With r2SCAN meta-GGA, we obtain for a neutral O vacancy defect in Ba₃Y₂Cu₂PtO₁₀ (C2/m) (8j site at (0.02, 0.28, 0.72), O-rich conditions) a formation energy of 3.00 eV.
Calculations on Er substituting for Cd in chalcopyrite cadmium germanium phosphide with r2SCAN with HSE06 band edges yield a unpaired electrons outside 4f shells (charge +1) of 0.00 and a unpaired electrons outside 4f shells (charge 0) of 1.
With r2SCAN with HSE06 band edges, we obtain for Al substituting for Sc in bixbyite scandium oxide (at (0, 0, 0), Wyckoff 8a) an emission width at 300 K (electron capture at charge +1) of 0.68 eV.
Calculations on Al substituting for Sn in SnGeO₄ (Cmmm) with DD-RSH-CAM (remark: further charges may be stable) yield a transition level above valence band (0/-1) of 2.13 eV and a transition level below conduction band (0/-1) of 2.14 eV.
Calculations on a (100)-oriented CuAu-type MgIn surface (terminated by half a layer of In, with Mg beneath) with r2SCAN meta-GGA yield a surface energy of 0.63 J/m².
Calculations on Ga substituting for Hf in HZO (Pc) (ordered arrangement of the alloy atoms) with PBE0 yield a transition level above valence band (0/-1) of 1.24 eV.
With r2SCAN meta-GGA, we obtain for the (100) surface of Cd2UO5 (C2/c) (ending in O over Cd, from the bulk band edges) an electron affinity of 4.28 eV.
Calculations on a (011)-oriented lanthanum pentaphosphide surface (P2₁/m) (P-terminated, with P, P and P beneath) with r2SCAN meta-GGA yield a filled surface states above valence top of 0.11 eV and a tensile surface stress averaged over directions of 0.4 N/m.
With r2SCAN+rVV10 with HSE06 band edges, we obtain for Te vacancy in Ge2TeSe (R3m) (in the growth that favours it most) a formation energy with Fermi level in mid gap of 1.08 eV.
Calculations on Li substituting for Sr in Sr₄Ta₂O₉ (P6₃/m) (4f (1/3, 2/3, z) with z = 0.14, growth limit where the defect's ΔH_f is lowest) with r2SCAN with HSE06 band edges (remark: further charges may be stable) yield a formation energy with Fermi level in mid gap of 0.68 eV.
With r2SCAN with HSE06 band edges, we obtain for N substituting for O in Li₄WO₅ (P1̄) (2i site at (0.17, 0.81, 0.57), under the growth conditions most favorable for the defect) a formation energy with Fermi level at valence band top (charge +3) of -2.29 eV, a formation energy with Fermi level at valence band top (charge +2) of -1.24 eV, a formation energy with Fermi level at valence band top (charge 0) of 2.37 eV and a formation energy with Fermi level at valence band top (charge -1) of 4.05 eV.
Calculations on B substituting for Ti in rutile titanium dioxide (P4₂/mnm) (growth conditions most conducive to defect formation) with r2SCAN with HSE06 band edges (remark: further charges may be stable) yield a formation energy with Fermi level at valence band top (charge +3) of 0.09 eV, a formation energy with Fermi level at valence band top (charge +2) of 0.90 eV, a formation energy with Fermi level at valence band top (charge +1) of 2.46 eV and a formation energy with Fermi level at valence band top (charge -1) of 3.09 eV.
Calculations on FeWTe2 (P3m1) with r2SCAN+rVV10 yield a volume of 22.9 Å³ per atom.
With r2SCAN with HSE06 band edges, we obtain for F substituting for O in orthorhombic calcium bismuth tantalate (4a (0, 0.33, 0.43), allowed μ_i giving the lowest defect ΔH_f) (remark: further charges may be stable) a formation energy with Fermi level at valence band top (charge +1) of -2.34 eV.
Calculations on O substituting for N next to B substituting for Si in β-silicon nitride with HSE06 hybrid DFT yield a binding energy (positive if they attract) (B_Si(-1) + O_N(+1) → B_Si–O_N(0)) of 1.91 eV.
With DD-RSH-CAM, we obtain for Ba on Au's site in K3Au3Sb2 (R-3m) (remark: further charges may be stable) a transition level above valence band (+1/0) of 1.56 eV and a transition level below conduction band (+1/0) of 0.01 eV.
Calculations on a (101)-oriented Mn₃Nb(PO₄)₄ surface (P1) (terminated by 2 O, with O beneath, from the bulk band edges) with HSE06 hybrid DFT yield an ionization potential of 7.75 eV.
Calculations on a P antisite on the As site in In₄As₃P (P4̄3m) (growth conditions most conducive to defect formation) with r2SCAN+rVV10 with HSE06 band edges yield a formation energy with Fermi level in mid gap of -0.01 eV.
Calculations on the (100) surface plane of BiMnO(AsO₄) (P1̄) (BiO-terminated, with O beneath) with r2SCAN+U yield a filled surface states above valence top of 0.20 eV and a tensile surface stress averaged over directions of 0.2 N/m.
Calculations on a dilute As solute in CsCl-type RuSi (Pm-3m) with r2SCAN meta-GGA (remark: it replaces Si) yield a heat of solution at saturation of 1.19 eV and a change of volume of 4.2 Å³ per solute atom.
Calculations on Sn on In's site next to a vacancy of In in CuAu-I ordered InGaAs2 (P-4m2) (an ordered alloy) with HSE06 hybrid DFT (remark: Sn_In–v_In can rearrange into a lower defect; at or just beyond a band edge in HSE06) yield a transition level above valence band (+1/0) of -0.08 eV and a transition level below conduction band (+1/0) of 0.71 eV.
Calculations on an O vacancy defect in Bi₂PdZrO₆ (C2) (crystallographic site 4c, frac. coords. [0.09, 0.2, 0.3]) with r2SCAN with HSE06 band edges (remark: further charges may be stable) yield a zero phonon line (hole capture at charge 0) of 1.40 eV, a relaxation energy (hole capture at charge 0) of 0.89 eV, a mean phonon energy (hole capture at charge 0) of 22 meV, a lower bound on the Huang Rhys factor (hole capture at charge 0) of 40.0 and a classical barrier to nonradiative capture (hole capture at charge 0) of 0.08 eV.
Calculations on Hf₅Al₃N (P6₃/mcm) with r2SCAN meta-GGA yield a theoretical band gap of 0.00 eV.
Calculations on F substituting for O in brannerite-type zinc metavanadate (C2/m) (Wyckoff site 4i, x = 0.35, y = 0, z = 0.89) with HSE06 hybrid DFT yield a transition level above valence band (+1/0) of 2.02 eV and a transition level below conduction band (+1/0) of 1.96 eV.